Computed values

r²SCAN+rVV10 run on Si(110), with one H on each top Si atom, band of the umbrella of CH3 bonded to Si (3 modes per cell) at the reacting site after the step Si-H* + SiMe3(NMe2) → Si-SiMe3* + HNMe2, 1.3 nm² cell (remark: not checked against measurements; the product may have lower forms) finished: IIR per cell (E ⊥ surface) = 4.7 km/mol
PBEsol run on α-cristobalite SiO2(101) with 4.9 single silanols per nm², band of the Si-O stretch of O bonded to Hf and Si (mixed with the bend of OH bonded to Hf and Si; Hf-O stretch of O bonded to Hf and Si; one mode per cell) at the reacting site before the step O-HfCl(OH)2* + H2O → O-Hf(OH)3* + HCl (earlier: HfCl4 binds at O-H and loses Cl as HCl, then H2O replaces the grafted group's Cl with OH, releasing HCl (twice)), 1.6 nm² cell (remark: not checked against measurements) finished: IIR per cell (E ⊥ surface) = 380 km/mol
r²SCAN+rVV10 run on β-Si3N4(0001) covered with NH2 (6.0 nm⁻²) and NH (6.0 nm⁻²), band of the N-H stretch of hydrogen-bonded NH2 bonded to Hf and Si (the lower in wavenumber of 2 such; one mode per cell) at the reacting site before the step N-H* + N-Hf(NH2)3* → (N)2Hf(NH2)2* + NH3 (earlier: HfCl4 binds at N-H and loses Cl as HCl, then NH3 replaces the grafted group's Cl with NH2, releasing HCl (three times)), slab model with a cell area of 1.5 nm² (remark: not checked against measurements) finished: IIR per cell (E ⊥ surface) = 16 km/mol
rev-vdW-DF2 run on hydroxylated m-HfO2(-111) with 2.3 terminal and 2.3 bridging OH groups per nm², band of the Si-O stretch of O bonded to three Hf and Si (mixed with the bend of OH bonded to two Hf; 2 modes per cell) at the reacting site after the step O-H* + Si2Cl6 → O-Si(SiCl3)Cl2* + HCl (SiCl3 = trichlorosilyl), slab model with a cell area of 1.3 nm² (remark: not checked against measurements; the product may have lower forms) finished: IIR per cell (E ⊥ surface) = 34 km/mol
rev-vdW-DF2 run on iridium(111) carrying a quarter monolayer of oxygen in fcc hollows, (2×2), band of the antisymmetric C-H stretch of CH3 bonded to Pt (6 modes per cell) at the reacting site after the step Pt(MeCp)Me3 → C9H15Pt* + H* (Pt(MeCp)Me3 dissociates at a C-H bond of the ring's methyl), slab model with a cell area of 1.0 nm² (remark: not checked against measurements; the product may have lower forms) finished: IIR per cell (E ⊥ surface) = 35 km/mol
PBEsol run on hydroxylated α-Al2O3(0001) (15.3 bridging OH/nm²), band of the O-H stretch of weakly hydrogen-bonded OH bonded to two Al (the higher in wavenumber of 2 such; 2 modes per cell) at the reacting site after the step Ru(chd)(CO)3 → Ru(chd)(CO)2* + CO (chd = 1,3-cyclohexadiene), slab model with a cell area of 1.4 nm² (remark: not checked against measurements; the product may have lower forms) finished: IIR per cell (E ⊥ surface) = 63 km/mol
PBEsol run on amorphous InGaZnO4 with 6.9 OH per nm², band of the O-C stretch of CH bonded to two C and O (mixed with the C-C stretch of CH3 bonded to C; one mode per cell) at the reacting site after the step O-AlMe(OiPr)* + H2O → O-Al(OH)(OiPr)* + CH4 (earlier: AlMe2(OiPr) monomer binds at O-H and loses Me as CH4), 1.2 nm² cell (remark: not checked against measurements; one small patch, and a learned potential made the glass; the product may have lower forms; rough, from few k-points) finished: IR band intensity per simulation cell (sum over both field directions parallel to the surface) = 90 km/mol
rev-vdW-DF2 run on GaN(10-10), with one NH2 on each top Ga and one H on each top N, band of the bend of NH bonded to three Ga (the higher in wavenumber of 2 such; one mode per cell) at the reacting site before the step N-H* + HfCl4 → N-HfCl3* + HCl, 1.0 nm² cell (remark: not checked against measurements) finished: IIR per cell (E ⊥ surface) = 0.0 km/mol
r²SCAN+rVV10 run on pristine Cu(111) slab, band of the bend of NH bonded to C and two Cu (the 3rd highest in wavenumber of 4 such; one mode per cell) at the reacting site after the step aniline → NHPh* + H* (aniline dissociates at a bond to H), slab model with a cell area of 0.9 nm² (remark: not checked against measurements; the product may have lower forms) finished: IIR per cell (E ⊥ surface) = 10 km/mol
r²SCAN+rVV10 run on bare Rh(111), band of the wag of CH2 bonded to C and Rh (mixed with the rock of CH3 bonded to C; one mode per cell) at the reacting site after the step ZnEt2 → ZnEt* + Et*, 1.0 nm² cell (remark: not checked against measurements; the product may have lower forms) finished: IIR per cell (E ⊥ surface) = 1.3 km/mol
PBEsol run on pristine W(110) slab, band of the umbrella of CH3 bonded to C (one mode per cell) at the reacting site after the step EtSH → SEt* + H* (EtSH dissociates at a bond to H), slab model with a cell area of 1.1 nm² (remark: not checked against measurements; the product may have lower forms) finished: IIR per cell (E ⊥ surface) = 0.1 km/mol
rev-vdW-DF2 run on pristine Mo(110) slab, band of the C-C stretch of CH bonded to two C and Ru (mixed with the bend of CH bonded to two C and Ru; the higher in wavenumber of 2 such; 2 modes per cell) at the reacting site after the step RuCp2 → Ru(C5H5)* + C5H5*, slab model with a cell area of 1.1 nm² (remark: not checked against measurements; the product may have lower forms) finished: IIR per cell (E ⊥ surface) = 0.1 km/mol
rev-vdW-DF2 run on TiN(111) capped by a complete O layer occupying the sites the next N layer would take, one O in three bearing H, band of the bend of OH bonded to three Ti (6 modes per cell) at the reacting site before the step O-H* + MoO2Cl2 → O-MoO2Cl* + HCl, slab model with a cell area of 0.9 nm² (remark: not checked against measurements; an idealized termination; less sure, as it couples to atoms that were held) finished: IIR per cell (E ⊥ surface) = 0.3 km/mol
PBEsol run on H–Ge(111) (one Ge–H bond per surface Ge), band of the umbrella of CH3 bonded to Si (3 modes per cell) at the reacting site after the step Ge-H* + SiMe3(NMe2) → Ge-SiMe3* + HNMe2, slab model with a cell area of 1.2 nm² (remark: not checked against measurements; the product may have lower forms) finished: IIR per cell (E ⊥ surface) = 2.0 km/mol
PBEsol run on bare β-Ga2O3(010), band of the antisymmetric deformation of CH3 bonded to N (4 modes per cell) at the reacting site after the step SiMe3(NMe2) → SiMe3* + NMe2*, 1.4 nm² cell (remark: not checked against measurements; the product may have lower forms) finished: IIR per cell (E ⊥ surface) = 8.3 km/mol
r²SCAN+rVV10 run on otherwise clean Si0.25Ge0.75(001)-2×1, band of the Si-H stretch of SiH bonded to two Ge and Si (2 modes per cell) at the reacting site before the step H* + H* → H2(g) (at the two atoms of one dimer (Si-H and Si-H)), slab model with a cell area of 2.5 nm² (remark: not checked against measurements) finished: IIR per cell (E ⊥ surface) = 31 km/mol